DFT results

Compound; Space group; Case; Functional; Remark; Result
an isolated pair of neutral Ag and Re atoms; -; lowest electronic state found, classical scattering by the repulsive part of the potential, by centre-of-mass energy; scalar-relativistic r²SCAN; not checked against measurements; "momentum-transfer cross section (at 100 eV) 5.18 Å²; momentum-transfer cross section (at 300 eV) 3.40 Å²; momentum-transfer cross section (at 1000 eV) 2.01 Å²; momentum-transfer cross section (at 3000 eV) 1.14 Å²"
unmodified copper (111); -; ordered monolayer of the phosphonic acid C8H19O3P (R-PO(OH)2 → RPO3H* + ½ H2, R = octyl), 3.64 molecules/nm², 1 per cell; rev-vdW-DF2; "this kind of calculation missed its lab check; such changes were mostly too negative"; change in work function on coating -0.96 eV
4H-SiC; P63mc; Sr on Si's site, on the 2a site with 4 C neighbours at a mean 1.88 Å; DD-RSH-CAM; -; "distance from the Sr atom to its nearest neighbour, C (charge +2) 2.33 Å; displacement of the Sr atom from the lattice site (charge +2) 0.05 Å; distance from the Sr atom to its nearest neighbour, C (charge +1) 2.32 Å; displacement of the Sr atom from the lattice site (charge +1) 0.06 Å; distance from the Sr atom to its nearest neighbour, C (charge 0) 2.31 Å; displacement of the Sr atom from the lattice site (charge 0) 0.20 Å"
β-Ga2O3; C2/m; Er on Ga's site, octahedral Ga site, neutral, averaged over directions; PBEsol (partly with r²SCAN force constants) + T-matrix and Boltzmann transport; the same calculation in r2SCAN missed its lab check; "threshold defect concentration (lowering the lattice thermal conductivity at 300 K by 10%) 2.3e+19 cm⁻³; threshold defect concentration (lowering the lattice thermal conductivity at 300 K by 50%) 5.5e+20 cm⁻³"
gas-phase reaction BMe3(PMe3) → BMe3 + PMe3; -; -; ωB97M-V//PBE0-D3(BJ); this method missed its lab check; "bond dissociation enthalpy at 298 K 68.1 kJ/mol; Gibbs energy of reaction at 298 K and 1 bar 12 kJ/mol; Gibbs energy of reaction at 500 K and 1 bar -24 kJ/mol; Gibbs energy of reaction at 700 K and 1 bar -59 kJ/mol"
molybdenum (Mo); Im-3m; freestanding 3-nm-thick (111)-oriented thin film, 33 monolayers, 300 K, transport along [1-21]; RPBE on rescaled r²SCAN geometries; not checked against measurements; "ballistic conductance per width 19.4 G₀/nm; ballistic conductance per cross-sectional area 0.497 ×10¹⁵ S/m²; ratio to the bulk's ballistic conductance per area 0.410; ratio to the bulk's conductivity (at the same constant relaxation time) 0.193"
Ge(110) with an overlayer of GeO2; -; "O atom (bonded to 1 H at 0.98 Å and 1 Ge at 1.73 Å with an angle of 116°; 1.9 Å into the amorphous GeO2 from the interface) in a stack"; HSE06 ΔSCF; "atoms' shifts narrowly missed their lab check; one small model of the interface"; core-level O 1s binding-energy shift (relative to the mean line inside the amorphous GeO2) -0.33 eV
amorphous In-Ga oxide (In:Ga = 2:1); -; "In atom (neighbours O at 1.95, 2.03, 2.04 and 2.07 Å; nearest metal In at 3.12 Å; 4.68 Å from the defect) at an O vacancy (charge +1; the missing O was bonded to 2 In and 1 Ga; nearest metals Ga at 1.9 Å, In at 2.0 Å, In at 2.7 Å, In at 3.3 Å and In at 3.5 Å)"; r²SCAN; "not checked against measurements; a learned potential made the glass; it may ionize in a larger cell; this method's Ga and In couplings were 30 to 70% too small in two measured radicals; the isotropic part lacks core polarization; this form is never the stable one in HSE06"; "isotropic ¹¹⁵In hyperfine coupling 59.5 MHz; principal ¹¹⁵In hyperfine value (smallest in size) 58.2 MHz; principal ¹¹⁵In hyperfine value (middle in size) 58.9 MHz; principal ¹¹⁵In hyperfine value (largest in size) 61.5 MHz"
ferroelectric t-PbTiO3(001) (P4mm) between (001)-oriented palladium plates with no voltage across them; -; 17 cation planes thick, ending in PbO, fcc Pd strained to fit the film, abrupt single-domain model, at the interface that the polarization points toward; r²SCAN+rVV10; not checked against measurements; "areal density of contacts from the film's Pb to the electrode's Pd 6.6 per nm²; shortest length of contacts from the film's Pb to the electrode's Pd 2.60 Å; mean length of contacts from the film's Pb to the electrode's Pd 2.60 Å"
the reaction O2* → 2 O* on Rh(111) precovered with 1.9 (EtCp) per nm²; -; 1.57 nm² cell; harmonic transition-state theory on rev-vdW-DF2; "this method missed its lab check on clean surfaces' barriers; any barrier to entering the layer is left out"; log10 of the reaction probability per collision from the gas (300 °C, if the layer doesn't block it) 0.0
zinc-blende gallium arsenide; F-43m; defect pair of a boron dopant on a gallium site and a hydrogen interstitial defect, most stable geometry for each charge state; r²SCAN; -; "transition level above valence band (0/-1) 0.37 eV; pressure coefficient of the transition level's height above the valence band (0/-1) -35 meV/GPa; pressure coefficient of the transition level's depth below the conduction band (0/-1) 146 meV/GPa"
formation of [Ti(H3SiO4)(OH)3(H2O)2] and H2O from [Ti(OH)4(H2O)2] and H4SiO4 in aqueous solution; -; ligand, in any protonation state: silicate; ωB97M-V/C-PCM//B3LYP-D4 with no outer waters; not checked against measurements, and ωB97M-V/SMD's mean absolute error on binding constants is 8.1 log units; log10 of the equilibrium constant at 25 °C 4.3
gaseous methyl isocyanide (CNMe); -; C atom (bonded to N), one molecule in free space; PBEsol ΔSCF on r²SCAN+rVV10 geometries; -; "core-level C 1s binding energy (from the vacuum level, calibrated to one measured line) 292.35 eV; core-level C 1s binding-energy shift (relative to C bonded to 4 H in gaseous CH4) 1.51 eV"
6-atom Cu cluster on bare bixbyite In2O3(111); -; without surface reaction; rev-vdW-DF2; the same calculation in r2SCAN+rVV10 missed its lab check; energy of the heaped or upright form less the flat-lying form -0.52 eV
pseudomorphic Cu on bare TiN(111), ending in Ti; -; 1 monolayer; r²SCAN+rVV10; the slab's magnetism may be an artefact; "work function 3.88 eV; shortest distance from the first layer to substrate Ti 2.61 Å; Bader charge per atom of the first layer -0.56 e; magnitude of the top layer's Hirshfeld spin moment per atom 0.00 μB; top layer's d-band centre relative to the Fermi level -2.72 eV"
ZrAl3-type Pd3Tl; -; after r2SCAN structural relaxation; PBEsol; -; "product ρλ of resistivity and mean free path (constant mean free path, along a) 38.8 ×10⁻¹⁶ Ω m²; product ρλ of resistivity and mean free path (constant mean free path, along c) 47.1 ×10⁻¹⁶ Ω m²; product ρλ of resistivity and mean free path (constant mean free path, from the conductivity's mean over directions) 41.2 ×10⁻¹⁶ Ω m²"